DFT results

Bi2NiO6 (P42/mnm, no. 136)
functional: Boltzmann equation in r²SCAN+U
mode-averaged phonon linewidth normalized by frequency at 300 K in r2SCAN with a Hubbard U correction: 1.3 %